DFT results

Ti2InN3 (No. 164), neutral point defect Vac(N) (next to 6 Ti), 24-atom simulation cell, with respect to the elemental phases by PET-OMat-S (machine-learned potential) => defect formation energy 4.01 eV
Si2CGe (P63mc), neutral Si-on-C antisite, 32-atom cell by PBEsol => mean outward NN displacement Δr around the defect 0.268 Å, largest atomic shift in the host crystal 0.386 Å
ordered In0.75Ga0.25Sb (No. 215) by PET-OMAD-S (machine-learned potential) => Voigt–Reuss–Hill shear modulus 21.32 GPa, Young's modulus (Voigt–Reuss–Hill average) 54.75 GPa, maximum zone-centre phonon frequency ω_max of the modelled cell 190.8 cm^-1, energy of mixing ΔE_mix (reference states: InSb and GaSb, both in space group F-43m) 9.75 meV atom⁻¹, Poisson's ratio (Voigt–Reuss–Hill average) 0.284, HV (empirical estimate) 3.219 GPa
η-MgZn2 by r²SCAN => cell length a 5.148 Å, lattice constant c 8.367 Å, ρ_calc 5.363 g/cc, average nearest-neighbour interatomic distance 2.691 Å, shortest nearest-neighbor distance 2.525 Å [measured: a = 5.18, c = 8.52 Å (C14 Laves); MgZn2 (η', distorted Ni2In (B8_2) type, P21/m): density = 4.34 g/cm³ (density from lattice constants, precipitate in Al-Zn-Mg alloy, electron diffraction)]
Ti2CoNiSi8 (Cmmm), neutral Ni interstitial, 24-atom cell by PBE => D(E) averaged from about 0.4 eV below to about 0.4 eV above EF 0.365 states/eV per atom
(001) CaCl2-type calcium bromide surface, 6.5-Å-thick slab by PET-MAD-S 1.6 (machine-learned potential) => surface energy γ 0.44 J m-2
Al4AsPBi2 (Pm) by LDA => theoretical bandgap energy 0.00 eV
HfSSe (No. 156), 2D form, layer count 1 by PBE+D3(BJ) => energy of cleavage 0.41 J m-2
hexagonal gallium telluride (No. 194), 2D form, layer count 1 by PBE+D3(BJ) => energy of cleavage 0.31 J m-2
MoSeTe (No. 8), 2D form, 2L by r2SCAN+rVV10 (remark: doubtful) => electron band mass 0.54 m_e
(101) LaFe2Si2 surface (No. 139), 15.0-Å-thick slab by PBE (remark: doubtful) => surface energy γ 1.91 J m-2
(110) germanium disulfide-II surface, 9.8-Å-thick slab by RPBE (remark: doubtful: it includes the strain energy of another functional's geometry) => surface energy γ 0.34 J m-2
Ga3Al2P2As3 (R3m) by SevenNet-l3i5 (machine-learned potential) => E_form -0.46 eV/atom
CoNiSi4 (No. 123) by RPBE => D(E) averaged from about 0.4 eV below to about 0.4 eV above EF 0.197 states/eV per atom
TiNbCo4 (No. 216), neutral point defect Ti(Nb), cell size N_atoms = 24 by PBEsol (remark: doubtful) => total spin magnetic moment of the cell 3.416 μ_B
GaAlSe3 (Cc) by PET-OMat-S (machine-learned potential) => Voigt–Reuss–Hill shear modulus 13.48 GPa, Young's modulus (Voigt–Reuss–Hill average) 33.66 GPa, Poisson's ratio (Voigt–Reuss–Hill average) 0.249, longitudinal wave velocity of the polycrystalline aggregate 3.089 km/s, transverse elastic wave velocity in the polycrystal 1.786 km/s, Debye temperature from elastic constants 198.7 K
Si (silicon), neutral point defect Si(i), cell size N_atoms = 32 by PBEsol => largest atomic shift in the host crystal 0.122 Å
InBP2 (No. 160), point defect Te(P) (4-fold site), 1/14 substitution by r²SCAN => D(E) averaged from about 0.4 eV below to about 0.4 eV above EF 0.198 states/eV per atom
TiS2 (titanium disulfide) (No. 164), 2D form, 5L by rev-vdW-DF2 => work function 6.03 eV
CrTe (Fm-3m), (001) surface, 8.6 Å film by PBE => surface energy γ 0.31 J m-2
SiGe (R-3m), (0001) surface, 19.2 Å film, hydrogen-capped by PBEsol => E_surf with the bulk solid and H2 molecules as reference states 0.278 J m-2
ordered Hf0.5Zr0.5Mo2 (No. 216) by r²SCAN => D(E) averaged from about 0.4 eV below to about 0.4 eV above EF 0.557 states/eV per atom
WGeSi (C2/m), (100) surface, 4.1 Å film by PET-OMAD-S (machine-learned potential) => surface energy γ 1.96 J m-2
Bi5SbSeTe8 (No. 8), 2D form, layer count 1 by rev-vdW-DF2 => IP 5.24 eV